Relaxed structures from a DFT study of C on P's site at the Ga core of the 30° Shockley partial in GaP (F-43m)

They can include metastable forms and reference structures, such as a clean host or a free molecule. Learned potentials proposed many of the starting structures, and made any amorphous part.

The defect in the dipole's cell (CGa288P287, charge -1), relaxed in r2SCAN:
576
Lattice="20.6184 -18.908 0.9328 19.5518 18.908 -0.8187 0 0 15.4207" pbc="T T T"
P 12.012 9.034 -0.346
Ga 27.634 9.828 -0.276
P 16.534 5.891 -0.179
Ga 25.447 6.681 -0.191
P 18.74 9.033 -0.16
P 25.418 9.033 -0.197
Ga 14.252 9.822 -0.234
Ga 20.969 9.818 -0.15
P 14.274 12.197 -0.217
P 21.081 2.744 -0.062
Ga 16.596 3.53 -0.115
Ga 23.291 3.535 -0.078
P 23.231 5.891 -0.14
Ga 18.764 6.673 -0.144
P 20.971 12.177 -0.12
Ga 16.519 12.97 -0.138
Ga 23.197 12.965 -0.142
P 16.569 15.333 -0.063
P 23.216 15.321 -0.07
Ga 14.617 0.377 0.034
Ga 21.21 0.387 0.049
Ga 18.811 16.133 -0.028
P 12.459 -0.451 0.076
Ga 25.82 -2.75 0.248
Ga 12.496 -2.811 0.26
P 28.166 -6.676 0.395
Ga 10.329 -6.062 0.446
P 30.429 -3.459 0.413
Ga 30.404 -5.852 0.488
P 10.35 -3.755 0.452
P 8.079 -6.742 0.574
Ga 5.88 -2.785 0.699
Ga 32.695 -2.7 0.815
P 5.915 -0.416 0.875
Ga 3.761 0.409 0.938
P 39.563 -0.404 1.043
Ga 37.373 0.407 1.087
P 32.847 -0.351 1.186
P 4.053 2.763 1.159
Ga 6.34 3.506 1.242
P 6.385 5.882 1.328
Ga 33.149 3.604 1.439
P 30.934 2.893 1.538
P 33.197 5.953 1.476
Ga 8.641 6.641 1.496
P 9.214 -0.622 1.624
P 10.987 2.678 1.615
Ga 28.775 6.706 1.593
P 28.757 9.052 1.624
Ga 10.891 9.845 1.557
Ga 13.213 3.511 1.725
P 13.162 5.881 1.653
P 26.567 5.905 1.729
Ga 15.397 6.671 1.732
P 15.383 9.039 1.706
Ga 24.308 9.82 1.74
P 17.737 2.748 1.837
P 24.432 2.753 1.845
Ga 26.647 3.551 1.77
P 19.892 5.891 1.793
Ga 22.114 6.676 1.787
P 22.085 9.033 1.775
Ga 17.62 9.819 1.764
P 17.632 12.182 1.792
P 24.303 12.173 1.769
Ga 19.866 12.969 1.816
P 28.882 -0.39 1.919
Ga 19.955 3.532 1.853
P 19.903 15.329 1.888
Ga 22.134 16.131 1.878
P 15.699 -0.406 1.995
P 22.324 -0.403 1.996
Ga 11.32 0.342 1.955
Ga 17.892 0.391 1.976
Ga 24.524 0.397 1.972
P 17.966 -16.136 2.093
Ga 20.204 -15.343 2.078
P 20.239 -3.544 2.113
Ga 15.793 -2.764 2.118
Ga 22.458 -2.76 2.119
P 20.284 -12.983 2.159
Ga 15.858 -12.178 2.219
Ga 22.521 -12.2 2.177
P 15.869 -9.825 2.246
P 22.545 -9.836 2.203
Ga 18.089 -9.043 2.203
P 18.071 -6.686 2.189
P 24.776 -6.695 2.225
Ga 13.627 -5.928 2.247
Ga 20.292 -5.903 2.175
P 13.597 -3.574 2.193
P 26.971 -3.542 2.21
Ga 30.934 0.653 2.219
Ga 24.784 -9.061 2.253
Ga 27.011 -5.906 2.295
Ga 9.215 -2.902 2.321
Ga 29.196 -2.713 2.256
P 29.277 -9.877 2.39
Ga 11.434 -9.097 2.357
P 11.432 -6.766 2.372
P 31.531 -6.676 2.445
Ga 6.972 -5.949 2.52
Ga 33.782 -5.918 2.641
P 6.981 -3.602 2.581
P 33.836 -3.552 2.718
Ga 7.23 0.326 2.746
Ga 36.1 -2.778 2.814
P 2.667 -0.408 2.84
Ga 0.489 0.405 2.886
P 36.318 -0.418 3.013
Ga 34.136 0.374 3.086
P 7.509 2.678 3.159
P 34.241 2.756 3.317
Ga 32.101 6.741 3.423
Ga 9.792 3.423 3.482
Ga 29.892 3.699 3.513
P 9.775 5.824 3.451
P 29.867 6.02 3.537
P 12.015 9.037 3.509
Ga 12.011 6.652 3.556
Ga 14.257 9.819 3.625
Ga 27.644 9.831 3.572
P 14.28 12.189 3.645
P 14.37 2.74 3.693
P 27.738 2.763 3.707
Ga 16.594 3.532 3.744
P 16.535 5.895 3.677
P 23.238 5.893 3.715
Ga 18.765 6.675 3.713
Ga 25.454 6.687 3.662
P 18.743 9.037 3.696
P 25.425 9.04 3.657
Ga 20.973 9.822 3.706
P 20.978 12.182 3.734
Ga 16.524 12.967 3.725
Ga 23.206 12.974 3.711
P 21.089 2.747 3.793
Ga 23.305 3.536 3.768
P 16.578 15.329 3.806
P 23.239 15.331 3.776
Ga 18.821 16.13 3.837
P 12.356 -0.421 3.943
P 19 -0.397 3.927
P 25.619 -0.404 3.927
Ga 14.543 0.382 3.888
Ga 21.207 0.39 3.914
Ga 27.808 0.387 3.862
P 21.31 -16.137 3.996
Ga 23.564 -15.348 4.021
Ga 19.112 -2.755 4.031
Ga 16.895 -15.342 4.054
P 16.961 -12.981 4.128
P 23.636 -12.984 4.103
Ga 19.184 -12.194 4.098
P 19.201 -9.833 4.127
Ga 21.429 -9.051 4.129
P 21.415 -6.689 4.111
Ga 16.952 -5.898 4.117
Ga 23.644 -5.911 4.137
P 23.592 -3.55 4.068
P 16.9 -3.541 4.06
Ga 12.459 -2.779 4.101
Ga 25.816 -2.757 4.104
Ga 25.888 -12.222 4.177
P 25.915 -9.846 4.19
Ga 14.759 -9.037 4.183
P 14.737 -6.686 4.178
P 28.17 -6.677 4.244
P 30.437 -3.451 4.245
P 12.544 -9.826 4.28
Ga 28.159 -9.062 4.292
Ga 10.305 -5.953 4.283
Ga 30.408 -5.846 4.335
P 10.282 -3.617 4.273
P 8.083 -6.731 4.423
Ga 5.913 -2.766 4.547
Ga 32.727 -2.742 4.646
P 6.02 -0.402 4.672
Ga 3.835 0.39 4.749
Ga 31.012 0.642 4.718
P 39.586 -0.409 4.93
P 33.055 -0.415 5.026
Ga 37.399 0.402 4.974
P 4.065 2.754 5.003
Ga 6.355 3.487 5.081
P 6.392 5.872 5.17
Ga 33.188 3.625 5.261
P 33.214 5.966 5.327
Ga 8.644 6.641 5.344
P 30.993 2.884 5.421
Ga 10.891 9.845 5.411
P 9.079 -0.552 5.542
P 10.978 2.686 5.48
P 13.161 5.885 5.51
Ga 28.764 6.747 5.49
P 28.751 9.087 5.501
Ga 13.199 3.513 5.585
Ga 26.619 3.557 5.622
P 19.893 5.891 5.649
P 26.566 5.913 5.589
Ga 15.396 6.673 5.59
Ga 22.116 6.675 5.643
P 15.386 9.04 5.567
P 22.088 9.033 5.63
Ga 17.623 9.82 5.621
Ga 24.311 9.822 5.595
P 24.304 12.174 5.623
P 17.735 2.75 5.695
P 24.418 2.752 5.711
Ga 19.959 3.531 5.71
P 17.64 12.183 5.652
Ga 19.875 12.973 5.673
P 19.925 15.334 5.748
Ga 22.162 16.136 5.732
P 29.086 -0.336 5.768
Ga 11.164 0.331 5.846
Ga 17.854 0.391 5.833
Ga 24.53 0.395 5.842
Ga 20.226 -15.344 5.942
P 15.643 -0.395 5.855
P 22.328 -0.402 5.861
P 17.996 -16.14 5.964
P 20.293 -12.982 6.017
Ga 22.528 -12.197 6.033
P 18.072 -6.681 6.045
Ga 20.293 -5.9 6.031
P 13.558 -3.544 6.05
P 20.238 -3.542 5.97
Ga 15.763 -2.752 5.975
Ga 22.458 -2.76 5.976
Ga 15.876 -12.168 6.069
P 15.874 -9.817 6.1
P 22.553 -9.832 6.058
Ga 24.791 -9.054 6.104
Ga 18.094 -9.037 6.058
P 24.788 -6.686 6.077
Ga 13.608 -5.897 6.104
Ga 27.025 -5.895 6.144
P 26.999 -3.524 6.057
Ga 29.231 -2.682 6.09
P 29.278 -9.878 6.243
Ga 11.419 -9.035 6.214
P 11.394 -6.686 6.227
Ga 9.167 -2.758 6.205
P 31.529 -6.675 6.298
Ga 6.972 -5.948 6.374
P 6.98 -3.608 6.435
Ga 33.783 -5.929 6.501
P 33.835 -3.562 6.579
Ga 7.26 0.357 6.633
Ga 36.097 -2.777 6.676
P 2.747 -0.403 6.69
Ga 0.55 0.4 6.75
P 36.301 -0.412 6.895
Ga 34.131 0.438 6.938
P 7.486 2.712 7.03
P 34.249 2.791 7.167
Ga 9.77 3.443 7.33
P 9.771 5.839 7.308
Ga 32.104 6.745 7.271
Ga 29.899 3.626 7.387
P 29.888 5.967 7.394
Ga 12.01 6.655 7.412
P 12.015 9.041 7.366
Ga 27.642 9.844 7.45
P 16.532 5.893 7.534
Ga 25.452 6.689 7.524
P 25.425 9.044 7.517
Ga 14.257 9.822 7.485
P 14.28 12.195 7.509
P 14.357 2.741 7.551
P 27.73 2.785 7.566
Ga 16.584 3.529 7.6
Ga 23.306 3.538 7.636
P 23.237 5.895 7.574
Ga 18.762 6.674 7.568
P 18.744 9.036 7.552
Ga 20.974 9.823 7.561
P 20.983 12.183 7.592
Ga 16.526 12.97 7.581
Ga 23.212 12.976 7.568
P 23.25 15.335 7.639
Ga 27.903 0.439 7.661
P 21.09 2.748 7.653
P 16.58 15.334 7.665
Ga 18.829 16.132 7.692
P 12.281 -0.411 7.825
P 18.99 -0.396 7.773
P 25.703 -0.395 7.768
Ga 14.486 0.383 7.767
Ga 21.2 0.39 7.767
P 21.326 -16.139 7.86
Ga 23.579 -15.355 7.872
Ga 16.917 -15.334 7.914
P 16.89 -3.539 7.908
P 23.609 -3.542 7.919
Ga 19.104 -2.754 7.883
Ga 25.838 -2.753 7.95
P 16.967 -12.975 7.983
P 23.643 -12.989 7.957
Ga 19.192 -12.19 7.954
Ga 25.893 -12.221 8.02
P 19.208 -9.829 7.98
P 25.916 -9.846 8.041
Ga 14.755 -9.033 8.034
Ga 21.436 -9.047 7.983
P 14.728 -6.681 8.024
P 21.423 -6.685 7.963
Ga 16.945 -5.896 7.968
Ga 23.654 -5.905 7.989
Ga 12.424 -2.76 7.976
P 12.536 -9.816 8.12
Ga 28.16 -9.064 8.146
P 28.168 -6.679 8.099
P 30.422 -3.463 8.099
Ga 10.273 -5.88 8.167
Ga 30.406 -5.859 8.191
P 10.222 -3.527 8.172
P 8.074 -6.717 8.292
Ga 5.931 -2.778 8.403
Ga 32.694 -2.769 8.492
P 6.093 -0.414 8.545
Ga 3.896 0.394 8.622
P 32.96 -0.403 8.818
P 39.6 -0.406 8.78
Ga 37.407 0.408 8.832
P 4.074 2.761 8.863
Ga 6.344 3.531 8.936
P 6.388 5.902 9.029
Ga 33.205 3.624 9.128
Ga 30.986 0.659 9.23
P 33.207 5.966 9.179
Ga 8.644 6.65 9.204
P 10.951 2.683 9.331
Ga 10.892 9.848 9.269
P 30.979 2.931 9.378
Ga 13.184 3.501 9.443
P 13.154 5.877 9.368
P 26.571 5.912 9.448
Ga 15.39 6.667 9.446
Ga 28.785 6.698 9.358
P 15.383 9.037 9.424
P 28.759 9.052 9.357
P 17.727 2.746 9.548
Ga 26.647 3.561 9.514
P 19.889 5.89 9.503
Ga 22.111 6.677 9.498
P 22.085 9.034 9.486
Ga 17.621 9.819 9.476
Ga 24.307 9.824 9.453
P 17.639 12.184 9.507
P 24.305 12.177 9.484
Ga 19.875 12.973 9.527
P 24.44 2.753 9.572
Ga 19.948 3.531 9.562
P 19.925 15.335 9.605
Ga 22.163 16.137 9.589
P 15.644 -0.401 9.701
P 22.355 -0.399 9.698
P 28.994 -0.377 9.691
Ga 11.111 0.335 9.748
Ga 17.85 0.388 9.679
Ga 24.567 0.398 9.679
P 17.982 -16.135 9.838
Ga 20.222 -15.345 9.803
P 20.246 -3.54 9.817
Ga 15.757 -2.757 9.827
Ga 22.468 -2.757 9.826
P 20.293 -12.983 9.874
Ga 15.872 -12.171 9.923
Ga 22.53 -12.2 9.887
P 15.873 -9.82 9.948
P 22.553 -9.835 9.913
Ga 18.094 -9.039 9.909
P 18.074 -6.682 9.892
P 24.787 -6.688 9.933
Ga 20.296 -5.899 9.881
P 13.552 -3.551 9.902
P 26.993 -3.53 9.918
Ga 24.791 -9.057 9.958
Ga 13.605 -5.904 9.957
Ga 27.023 -5.903 10.002
Ga 29.233 -2.739 9.972
P 29.279 -9.87 10.102
Ga 11.416 -9.042 10.06
P 11.391 -6.692 10.071
P 31.528 -6.672 10.158
Ga 6.971 -5.938 10.241
Ga 9.175 -2.755 10.187
P 6.982 -3.597 10.312
Ga 33.776 -5.91 10.36
P 33.812 -3.532 10.443
Ga 36.081 -2.771 10.526
P 2.756 -0.4 10.544
Ga 7.197 0.376 10.515
Ga 0.552 0.4 10.604
P 36.244 -0.401 10.727
P 9.261 -0.534 10.816
Ga 34.074 0.474 10.805
P 7.453 2.731 10.877
P 34.18 2.813 11.078
Ga 32.097 6.732 11.136
Ga 9.746 3.428 11.183
P 9.766 5.83 11.167
P 12.013 9.036 11.222
P 29.896 5.925 11.276
Ga 12.004 6.649 11.269
Ga 14.253 9.823 11.338
Ga 27.639 9.833 11.293
P 14.358 2.724 11.405
P 16.529 5.888 11.389
P 23.234 5.893 11.425
Ga 18.76 6.672 11.423
Ga 25.449 6.687 11.381
P 18.741 9.033 11.406
P 25.421 9.039 11.369
Ga 20.97 9.82 11.416
P 14.274 12.199 11.361
P 20.978 12.181 11.447
Ga 16.52 12.974 11.433
Ga 23.206 12.973 11.425
P 21.083 2.745 11.498
P 27.765 2.796 11.457
Ga 16.581 3.525 11.455
Ga 23.293 3.537 11.481
Ga 29.992 3.575 11.537
P 16.567 15.34 11.515
P 23.241 15.332 11.5
Ga 18.815 16.134 11.541
P 19.005 -0.401 11.607
P 25.679 -0.399 11.636
Ga 14.537 0.364 11.64
Ga 21.209 0.387 11.601
Ga 27.857 0.459 11.611
P 21.328 -16.14 11.716
Ga 23.578 -15.353 11.729
Ga 19.111 -2.758 11.73
P 12.347 -0.422 11.703
Ga 16.869 -15.336 11.786
P 16.955 -12.978 11.839
P 23.641 -12.987 11.814
Ga 19.183 -12.194 11.808
P 19.202 -9.833 11.834
Ga 21.431 -9.049 11.837
P 21.42 -6.687 11.817
Ga 16.95 -5.904 11.817
Ga 23.652 -5.907 11.846
P 16.9 -3.548 11.751
P 23.608 -3.543 11.776
Ga 12.448 -2.774 11.846
Ga 25.838 -2.755 11.817
Ga 25.889 -12.212 11.882
P 25.914 -9.839 11.901
Ga 14.757 -9.048 11.886
P 14.737 -6.696 11.869
P 12.541 -9.836 11.958
Ga 28.158 -9.061 12.005
P 28.165 -6.676 11.959
Ga 10.303 -5.955 12.048
P 30.415 -3.466 11.972
P 8.079 -6.732 12.144
Ga 30.404 -5.863 12.055
P 10.27 -3.624 12.075
Ga 5.916 -2.773 12.267
Ga 32.663 -2.705 12.359
P 6.035 -0.405 12.429
Ga 3.851 0.397 12.508
P 39.56 -0.402 12.617
P 32.848 -0.317 12.68
Ga 37.356 0.409 12.679
P 4.062 2.763 12.726
Ga 6.331 3.532 12.794
P 6.383 5.901 12.889
Ga 32.892 3.559 13.025
P 33.172 5.915 13.037
Ga 8.64 6.648 13.059
Ga 10.891 9.847 13.124
Ga 30.953 0.975 13.155
P 10.933 2.648 13.188
C 30.981 2.918 13.168
P 13.147 5.859 13.222
Ga 28.777 6.726 13.199
P 28.753 9.065 13.202
Ga 13.18 3.478 13.294
P 26.566 5.908 13.298
Ga 15.385 6.658 13.299
P 15.379 9.029 13.274
P 22.082 9.03 13.34
Ga 17.616 9.814 13.329
Ga 24.304 9.814 13.307
P 24.296 12.166 13.339
P 17.738 2.745 13.399
P 24.401 2.748 13.417
Ga 19.955 3.532 13.416
Ga 26.599 3.551 13.366
P 19.89 5.89 13.357
Ga 22.112 6.673 13.352
P 17.633 12.178 13.357
Ga 19.867 12.968 13.38
Ga 22.14 16.133 13.442
P 15.718 -0.412 13.547
P 22.32 -0.407 13.548
Ga 17.904 0.389 13.529
Ga 24.518 0.393 13.534
P 19.909 15.33 13.454
P 29.045 -0.311 13.559
Ga 11.148 0.305 13.633
P 17.98 -16.136 13.681
Ga 20.218 -15.343 13.651
P 20.289 -12.981 13.727
Ga 22.527 -12.197 13.741
P 18.067 -6.694 13.747
Ga 20.288 -5.908 13.736
P 13.596 -3.579 13.747
P 20.237 -3.548 13.671
Ga 15.792 -2.769 13.68
Ga 22.457 -2.764 13.68
Ga 15.839 -12.206 13.781
P 15.858 -9.845 13.804
P 22.552 -9.831 13.769
Ga 18.08 -9.053 13.764
Ga 24.791 -9.051 13.818
P 24.791 -6.679 13.792
Ga 13.63 -5.93 13.809
P 27.009 -3.504 13.782
Ga 29.255 -2.688 13.845
Ga 11.435 -9.102 13.911
P 11.436 -6.773 13.919
Ga 27.03 -5.884 13.863
P 29.277 -9.872 13.958
P 31.527 -6.674 14.015
Ga 6.964 -5.965 14.09
Ga 9.182 -2.906 14.063
Ga 33.77 -5.895 14.206
P 6.957 -3.623 14.169
P 33.801 -3.515 14.288
Ga 36.07 -2.761 14.379
P 2.695 -0.404 14.396
Ga 0.51 0.404 14.442
Ga 7.066 0.376 14.419
P 36.201 -0.392 14.583
P 9.157 -0.618 14.75
Ga 34.003 0.457 14.699
P 7.454 2.716 14.733
P 34.166 2.809 14.864
Ga 30.018 3.542 14.868
Ga 9.759 3.428 15.045
P 9.764 5.826 15.021
Ga 32.09 6.72 14.979
P 29.891 5.908 15.077
Ga 12.005 6.647 15.121
P 27.775 2.795 15.249
P 14.375 2.729 15.255
Ga 27.807 0.453 15.416
P 19.009 -0.401 15.48
P 25.632 -0.397 15.473
P 21.317 -16.139 15.567
Ga 16.853 -15.336 15.607
Ga 23.567 -15.346 15.587
P 16.909 -3.552 15.616
P 23.595 -3.547 15.63
Ga 19.117 -2.759 15.59
P 16.948 -12.979 15.694
P 23.636 -12.983 15.669
Ga 19.176 -12.195 15.661
Ga 25.887 -12.218 15.744
P 19.197 -9.834 15.69
Ga 14.757 -9.055 15.743
Ga 21.426 -9.051 15.692
P 14.744 -6.703 15.733
P 21.414 -6.689 15.673
Ga 16.955 -5.908 15.678
Ga 23.644 -5.909 15.702
P 12.545 -9.85 15.831
P 25.913 -9.844 15.759
Ga 28.157 -9.061 15.86
